DFT results

Within B2GP-PLYP-D3(BJ)//ωB97X-D3(BJ), the gas-phase dissociation ZnH(OiPr) → ZnH + OiPr (remark: not checked against measurements) is found to have a bond strength (BDE, 0 K) of 3.86 eV.
a vacuum-separated ZrO2 (010) slab containing 6 cation planes and constructed from the non-centrosymmetric orthorhombic structure (space group Pca2_1) (polar axis c, with 1 × (O replaced by 2 Cl) on each face per 27 Å² cell) was studied in r²SCAN+rVV10 (remark: not checked against measurements; the k-mesh can miss a band edge), where its two-surface average ionization energy (IE) equals 7.83 eV, its mean of the top- and bottom-surface EAs equals 4.61 eV and its theoretical Eg (counting any surface states) equals 3.22 eV.
Within HSE06 ΔSCF on r²SCAN+rVV10 geometries, an O atom (in C2H7HfNO; bonded to H and Hf) of the adsorbed product of the step (O)2Hf(NMe2)2* + H2O → (O)2Hf(NMe2)(OH)* + HNMe2 (earlier: Hf(NMe2)4 binds at O-H and loses NMe2 as HNMe2, then the grafted group loses NMe2 as HNMe2 to another O-H) on hydroxyl-covered monoclinic HfO2(-111) with OH densities of 2.3 nm⁻² (terminal) and 2.3 nm⁻² (bridging) (coverage 0.76 per nm²) (remark: its lab check passed, but had no case like this; the product may have lower forms) is found to have an EB(O 1s) (adsorbate-free surface E_vac = 0, calibrated to one experimental line) of 536.61 eV and a ΔBE(O 1s) vs. the substrate peak of 1.42 eV.
The reaction Mo(MeCp)(CO)2(NO) → O* + C8H7MoNO2* (Mo(MeCp)(CO)2(NO) = dicarbonyl(methylcyclopentadienyl)(nitrosyl)molybdenum) at a full inhibitor layer of acetylacetone (enol) (bound by Hacac → C5H7O2* + ½ H2; 2.7 per nm²) on clean W(110) surface (1.48 nm² cell, gas at 10 Pa) was studied in transition-state theory on optB88-vdW//r²SCAN+rVV10 (remark: not checked against measurements; a spectator ligand has slipped on or left its metal; from a constrained structure, not a true saddle; the top may be a constrained point on the way into the layer; with estimated vibrations), where its log10 of the site-normalised net rate (s⁻¹) at 150 °C, parallel reactions not considered equals -8.3, its log10 of the site-normalised net rate (s⁻¹) at 250 °C, parallel reactions not considered equals -7.6 and its log10 of the site-normalised net rate (s⁻¹) at 350 °C, parallel reactions not considered equals -7.4.
interstitial H near the interface of Hf0.5Zr0.5O2/SiO2 on Si(001) (1.0 Å into the Si from interface 1, the upper (001) face of Si against SiO2, bonded to 2 Si at charge +1, bonded to 1 Si at charge -1) was studied in TASK (remark: one site in one model; a metastable level in HSE06; a lower state of another sort isn't counted; not converged with the cell's size; its depth differs with its charge; the same calculation in HSE06 missed its lab check), where its ε(0/-1) − E_VBM, Si equals 0.00 eV.
Within r²SCAN+rVV10//rev-vdW-DF2, CH3CNCH3(ads) on Cu(111) (remark: the same calculation in rev-vdW-DF2 missed its lab check) is found to have an E_form (ref. CH4(g), NH3(g), H2(g)) of 3.46 eV.
Within r²SCAN with HSE06 band edges + a hydrogenic model with r²SCAN's band mass, C on Ga's site in α-Ga2O3 (space group R-3c) (remark: the host's gap may be too narrow; this method missed its lab check) is found to have an E(0/+) - E_VBM of 4.62 eV and a donor ionization energy (0/+) of 0.02 eV.
Within DD-r²SCAN, a B(N) center in c-boron nitride (in its lowest form at each charge) (remark: the spin is unsure; not checked against measurements) is found to have a defect relaxation volume for q = 0 of 4.6 Å^3, a lowest (most negative or least positive) strain derivative of the formation energy among defect orientations, (001) biaxial tension, q = 0 of -227 meV/%, an upper bound over defect orientations of the formation energy change per unit tensile biaxial strain in the (001) plane, defect charge 0 of -162 meV/%, a strain derivative of the defect formation energy for uniaxial stress along [110] (tensile strain positive), charge state 0, minimum over defect orientations of -148 meV/% and a strain sensitivity of the defect formation energy under [110] uniaxial tensile stress, signed maximum over orientations (q = 0) of -81 meV/%.